Calculated properties

| Compound | Space group | System | Functional | WF [eV] |
|---|---|---|---|---|
| CoCu3 | Cmcm | (001) surface, 5.3 Å film | PBE | 4.50 |